DFT results

compound & symmetry & theory & remark & magnetization M [Bohr magnetons per atom] \\
\hline
Cu8Sn & I4/mmm & PBEsol & - & 0.00 \\
Mg8Sn8Sb15P & C2 & HSEsol & - & 0.00 \\
Sc2NiGe & P21/m & r2SCAN & - & 0.00 \\
trigonal Nb4O15Ra5 & P-3m1 & r2SCAN & - & 0.00 \\
CaLaCoNbO6 & Pc & r2SCAN+U & - & 0.00 \\
SrNiTeO6 & P312 & r2SCAN & - & 0.00 \\
tetragonal ordered Cd0.5Zn0.5SiAs2 & I-4 & r2SCAN & - & 0.00 \\
tetragonal Ag2BGaS4 & I-4 & HSE06 & - & 0.00 \\
cubic BiInTi6 & Pm-3 & r2SCAN & - & 0.86 \\
hexagonal Bi5MnNd3 & P63/mcm & r2SCAN+rVV10 & 4f moments left out & 0.43 \\
rhombohedral Au17Sr2 & R-3m & r2SCAN+rVV10 & - & 0.00 \\
trigonal B4CaPt6 & P-3m1 & r2SCAN & - & 0.00 \\
orthorhombic B2O6Sr3 & Pnnm & r2SCAN & - & 0.00 \\
tetragonal CaO9V4 & P4/n & r2SCAN+U & the magnetic order is undecided & 0.00 \\
monoclinic Au2S3SnTeZn & Cm & r2SCAN+rVV10 & - & 0.00 \\
monoclinic Cd11Hg12MgO24 & C2/m & r2SCANh & - & 0.00 \\
orthorhombic Br4Rb2Sr & Pbam & r2SCAN+rVV10 & - & 0.00 \\
monoclinic Rb2S3Si & C2/m & r2SCAN+rVV10 & - & 0.00 \\
tetragonal OPYZn & P4/nmm & r2SCAN+rVV10 & - & 0.00 \\
Na3Sr3GaP4 & P63mc & r2SCAN & - & 0.00 \\
rhombohedral Co8CuZr3 & R3m & r2SCAN & - & 0.78 \\
orthorhombic N3ScZr2 & Immm & r2SCAN+rVV10 & - & 0.00 \\
tetragonal Ag2GaTe4Tl & I-4 & HSE06+D3 & - & 0.00 \\
tetragonal Ge2Sc3 & P4/mbm & r2SCAN & the magnetic order is undecided & 0.04 \\
rhombohedral AuMo6Se8 & R-3 & r2SCAN & - & 0.00 \\
tetragonal Al8NiZr2 & P4/mmm & r2SCAN & - & 0.00 \\
orthorhombic Bi2InS4 & Pbam & r2SCAN+rVV10 & - & 0.00 \\
monoclinic AgTa2Te4 & C2/m & r2SCAN & - & 0.00 \\
Cd4TeSe3 & I-42m & r2SCAN+rVV10 & - & 0.00 \\
orthorhombic LaMg2Pd & Cmcm & r2SCAN & - & 0.00 \\
orthorhombic Gd3O7Sb & Cmcm & r2SCAN & the magnetic order is undecided & 0.00 \\
hexagonal GaMn6Si5Zr & P-6m2 & r2SCAN & - & 0.00 \\